1. cubic Y2O3 in Ia-3, Al on Y's site next to Hf on Y's site, charge 0, spin 1/2, on the Y site with 6 O at a mean 2.28 Å and the Y site with 6 O at a mean 2.28 Å, about C1 symmetry, nucleus: Y with 6 O at 2.26 to 2.35 Å, 3.8 Å from the atom with the most spin: PBEsol on HSE06 geometries (remark: hardly checked against measurements for such a metal; the orbital term is left out, and may be large; the isotropic part lacks core polarization) isotropic HFCC of ⁸⁹Y -22.9 MHz, ⁸⁹Y dipolar hyperfine coupling constant T (A∥ = A_iso + 2T) -2.34 MHz